[rVV10] MnCl4 (space group C2/c), neutral Cl_i, calculated in a cell of 30 atoms: total magnetization of the cell = 19 μB, largest local magnetic moment (spin contribution) = 3.432 μB
[DFT-r2SCAN] Nb4MoCN4 (space group P3m1), neutral V_Mo, calculated in a cell of 40 atoms: mean density of states in a window of roughly ±0.4 eV centred on EF = 0.282 states/eV per atom
[SOGGA] AgZnCdTlS4 (space group I-4): computed bandgap energy = 0.32 eV
[r2SCAN-L] Nb2SSeTe2 (space group P3m1), neutral Se_Te (site 1 of 2), calculated in a cell of 24 atoms (remark: doubtful: the cells may differ in a second way, such as a distortion that only some of them made, so their differences needn't come from the stated change): mean density of states in a window of roughly ±0.4 eV centred on EF = 0.636 states/eV per atom
[DFT-r2SCAN] Pb6STe5 (space group P-3m1): direction-averaged hole mass mh (harmonic mean) = 0.141 m_e
[DFT-PBEsol] Y4AlGa3O12 (space group P-1): ΔEf = -3.00 eV/atom
[DFT-HSE06] CaF2-type NiSi2 (311), 14.6 Å thick film: mean density of states in a window of roughly ±0.2 eV centred on EF = 0.154 states/eV per atom
[DFT (LDA)] Hf6PdGa2 (10-10) (space group P-62m), 20.2 Å thick film (remark: doubtful: it includes the strain energy of another functional's geometry): surface formation energy = 2.39 J m⁻²
[r2SCAN+rVV10] Cr2Ga2Se3S3 (space group Cm): crystal density = 4.606 g/cm^3, average nearest-neighbor distance = 2.352 Å, lattice constant a = 18.70 Å, b = 3.675 Å, c lattice constant = 6.050 Å, conventional-cell β = 90.93 °
[EV93] ScSeCl (space group Pmmn): relative permittivity εr (electronic contribution, averaged over directions) = 5.627, static refractive index n(0) averaged over directions = 2.372
[DFT-PBEsol] BaBe2N2 (101) (space group I4/mcm), 7.0 Å thick film: surface formation energy = 1.13 J m⁻²
[DFT-r2SCAN] Hf8C2N3 (100) (space group C2/m), 10.5 Å thick film: WF = 4.87 eV